First-principles data

La3RhAl3Sn2 in P-62m, No. 189 was studied in rev-vdW-DF2, where its density of states within about 0.2 eV of the Fermi level equals 0.373 states/eV per atom.
The (11-20) surface of ZrAgAl in P63/mmc (4.5 Å film) was studied in DFT-r2SCAN, where its density of states within about 0.2 eV of the Fermi level equals 0.895 states/eV per atom.